Mg4ZrN4 (P-1), electrons by HSE06+SOC => Seebeck coefficient at 600 K (doping 1e+18 per cm³) -457 μV/K, Seebeck coefficient at 600 K (doping 1e+19 per cm³) -263 μV/K, Seebeck coefficient at 600 K (doping 1e+20 per cm³) -100 μV/K
CaMg2Sb2 (P-3m1) by r2SCAN+SOC (remark: The undoped crystal's own electrons and holes change the coefficient by 10 μV/K or more up to 10¹⁸ per cm³ at 900 K, and the second set's often at heavier doping and lower temperature too. Those values hang on the gap, and on giving electrons and holes the same relaxation time. r2SCAN usually makes a gap too narrow. HSE06 gives these bands a gap of 1.14 eV) => undoped conductivity over relaxation time (600 K) 0.00038 ×10¹⁸ per Ω m s, undoped conductivity over relaxation time (900 K) 0.018 ×10¹⁸ per Ω m s
barium gallate (BaGa2O4) (P6322), conduction-band electrons by HSE06+SOC => Seebeck coefficient at 900 K (doping 1e+18 per cm³) -515 μV/K, Seebeck coefficient at 900 K (doping 1e+19 per cm³) -319 μV/K, Seebeck coefficient at 900 K (doping 1e+20 per cm³) -141 μV/K
BaSrAl2Ge2 (P-3m1) by r²SCAN => plasma energy 3.5 eV, root mean square Fermi speed 0.55 ×10⁶ m/s, coupling weighted logarithmic mean phonon energy 7.5 meV, coupling weighted root mean square phonon energy 11 meV, lambda times mean square phonon energy 160 meV², phonon energy below which half of lambda lies 6.3 meV
YMnGaO5 (Pbam) by r2SCAN+U => mean on site force constant (Y) 219 N/m, mean on site force constant (Mn) 499 N/m, mean on site force constant (Ga) 306 N/m, mean on site force constant (O) 234 N/m
Ba2Sr2P2O (I4/mmm) by r2SCAN+rVV10 => formation energy -1.83 eV per atom
half-Heusler lithium zinc nitride by r²SCAN => largest shear thickness coupling k2 1.0 %, largest clamped film e31f 0.37 C/m², largest harvesting figure 1.1 GPa
dimagnesium silicate (Mg2SiO4) (P-3m1) by r²SCAN => mean phonon frequency (Mg) 325 cm-1, mean phonon frequency (Si) 588 cm-1, mean phonon frequency (O) 510 cm-1